Crystal  Space group  System  Method  Remark  Result
sodium yttrium oxide  P6_3/mmc  +1% strain applied along the [11-20] axis  TM  -  energy relative to the unstrained cell 0.647 meV/atom; uniaxial stress, positive in tension 1.763 GPa
Au2F8LiNa  C2/m  +2.4% (001) biaxial strain  GGA-PBEsol  -  energy relative to the unstrained cell 3.108 meV/atom; mean in-plane stress, positive in tension 1.358 GPa
La6MnN2Zn  I4/mmm  +2.4% (110) biaxial strain  HSE  doubtful  energy relative to the unstrained cell 7.998 meV/atom; mean in-plane stress, positive in tension 1.959 GPa
lanthanum indate  P6_3/mmc  +2.4% (0001) biaxial strain  r²SCAN  -  energy relative to the unstrained cell 9.632 meV/atom; mean in-plane stress, positive in tension 4.047 GPa
zinc blende boron arsenide  -  -3% strain applied along the [001] axis  LDA  -  energy relative to the unstrained cell 9.774 meV/atom; uniaxial stress, positive in tension -7.604 GPa
Pb2CdS2Se  Cm  +2% biaxial strain in the (001) plane  SevenNet-l3i5 (machine-learned potential)  -  energy relative to the unstrained cell 3.847 meV/atom; mean in-plane stress, positive in tension 1.096 GPa
wolframite indium niobate  -  under +4.5% shear between [100] and [010]  PET-MAD-S 1.6 (machine-learned potential)  -  energy relative to the unstrained cell 4.048 meV/atom; shear stress 2.497 GPa
MgO8P2Sn  C2/m  -1.5% (100) biaxial strain  r²SCAN  -  energy relative to the unstrained cell 3.782 meV/atom; mean in-plane stress, positive in tension -3.651 GPa
Al2AsO8P  Cmmm  under +2.4% shear between [001] and [100]  LDA  -  energy relative to the unstrained cell 3.622 meV/atom; shear stress 5.767 GPa
BaIn2TeSe3  C2  -3% biaxial strain in the (100) plane, other dimensions held  rev-vdW-DF2  -  energy relative to the unstrained cell 11.92 meV/atom; mean in-plane stress, positive in tension -2.062 GPa
Cd2HgMg2Te5  R3m  -1.2% (0001) biaxial strain  r²SCAN  -  energy relative to the unstrained cell 2.238 meV/atom; mean in-plane stress, positive in tension -0.871 GPa
tungstic oxide  Pm-3m  under +4.5% shear between [001] and [110]  GGA-PBEsol  -  energy relative to the unstrained cell 5.986 meV/atom; shear stress 3.102 GPa